DFT results

crystal  symmetry  system  theory  remark  result
Cu5SnSi  P4/mmm, no. 123  -  r2SCAN  -  mass density 7.946 g/cc; mean nearest-neighbour (NN) spacing 2.453 Å; a-axis length 3.983 Å; cell parameter along the c axis 6.120 Å; average distance from the Cu site to the atoms in its nearest-neighbour shell 2.579 Å
Fr2AsCl5  I4mm, no. 107  -  PBEsol  -  wavenumber of the lowest-lying optical phonon at the Brillouin zone centre (negative if imaginary) 28.96 cm^-1; mean electronic dielectric constant ε∞ 3.001; directionally averaged long-wavelength refractive index 1.732
SrAl4O7  C2/c  +2% biaxial strain in the (001) plane  r2SCAN  -  longest Sr bond length in the first coordination shell 2.765 Å; perpendicular strain ε⊥ along the (001) normal -1.298 %
Al2Ga2SbAs3  Pmm2, no. 25  +1.5% biaxial strain in the (001) plane  HSE06  without LO-TO splitting  maximum zone-center phonon frequency (no LO-TO splitting) 370 cm^-1
Ba4AgAu3As2P2  Imm2  -  r2SCAN  -  mass density 7.546 g/cc; mean nearest-neighbour (NN) spacing 2.877 Å; a-axis length 4.523 Å; lattice constant b 18.14 Å; cell parameter along the c axis 7.829 Å; mean Ag–neighbor distance (3 nearest neighbors) 2.621 Å
MoPt2Ni2  C2/m, no. 12  -  r2SCAN  -  mass density 14.99 g/cc; mean nearest-neighbour (NN) spacing 2.596 Å; a-axis length 8.289 Å; lattice constant b 3.737 Å; cell parameter along the c axis 5.952 Å; β (conventional cell) 133.5 °
CrFe4Co  F-43m, no. 216  -  r2SCAN  -  mass density 7.410 g/cc; mean nearest-neighbour (NN) spacing 2.497 Å; a-axis length 6.692 Å; average nearest-neighbor distance at the 16-coordinate Co site 2.806 Å
Tl3BiSe4  I4/mmm, no. 139  -  PBEsol+D3(BJ)  -  cell volume per atom 25.9 A^3/atom
CaMgCu  I4mm, no. 107  -  PET-OMat-S (machine-learned potential)  -  stiffness matrix element C44 23.55 GPa; Poisson's ratio (Voigt–Reuss–Hill average) 0.280; longitudinal sound speed in the polycrystalline material 4.495 km s⁻¹; isotropic aggregate VS 2.485 km s⁻¹; Debye temperature from elastic constants 292.3 K
CaMgIn  P4/nmm  at 2 GPa  r2SCAN  -  cell volume per atom 26.6 A^3/atom
VFe4Pd  F-43m, no. 216  -  rev-vdW-DF2  doubtful  cell volume per atom 12.0 A^3/atom
MgPb3Sn2Te6  C2/m, no. 12  -  LDA  -  electron effective mass m* 0.18 m_e
Ca2AuO2Cl  R-3m, no. 166  -  PET-MAD-S 1.6 (machine-learned potential)  -  cell volume per atom 19.0 A^3/atom
Zn5S2Te3  I-4m2  -  PBEsol  -  stiffness matrix element C13 47.71 GPa; stiffness matrix element C33 77.73 GPa; stiffness matrix element C44 35.21 GPa; Poisson's ratio (Voigt–Reuss–Hill average) 0.304; longitudinal sound speed in the polycrystalline material 4.231 km s⁻¹; isotropic aggregate VS 2.246 km s⁻¹
Pd8Al  I4/mmm, no. 139  -  PET-MAD-S 1.6 (machine-learned potential)  -  wavenumber of the lowest-lying optical phonon at the Brillouin zone centre (negative if imaginary) 104.3 cm^-1
HgBe4STe4  R3m, no. 160  -  SOGGA  -  ΔEf -0.27 eV atom⁻¹
HfSn2S3Se3  R3, no. 146  -  HSE06+D3(BJ)  -  ΔEf -0.86 eV atom⁻¹
Ba3MgZn2Cu6  C2/m, no. 12  -  PBEsol  -  cell volume per atom 22.3 A^3/atom
GaB2P3  Imm2, no. 44  -  r2SCAN  -  electron effective mass m* 0.32 m_e
AgPdAl2  Fm-3m, no. 225  -  PBEsol  -  ΔEf -0.48 eV atom⁻¹
K2SiH6  P-3m1  -  LDA  -  stiffness matrix element C13 12.58 GPa; stiffness matrix element C33 42.81 GPa; stiffness matrix element C44 15.04 GPa; Poisson's ratio (Voigt–Reuss–Hill average) 0.228; longitudinal sound speed in the polycrystalline material 5.327 km s⁻¹; isotropic aggregate VS 3.163 km s⁻¹
MoNi3  P63/mmc, no. 194  -  r2SCAN  -  D(E) averaged from about 0.2 eV below to about 0.2 eV above EF 0.966 states/eV per atom; energy relative to the I4/mmm phase 35.79 meV per atom
MgV2O6  C2/m  -1.2% uniaxial strain along [100]  GW (G0W0 from HSE06)  doubtful: a label or description may not fit the structure that was computed  theoretical Eg (direct) 5.408 eV
SrScZn2Ga2  P-3m1, no. 164  -  PBEsol  -  stiffness matrix element C33 89.32 GPa; stiffness matrix element C44 34.75 GPa; directionally averaged bare plasma frequency 3.991 eV; in-plane Drude plasma frequency 4.332 eV; intraband plasma frequency ωp (E ∥ c) 3.203 eV; (ρλ)_avg over directions 17.57 10⁻¹⁶ Ω m²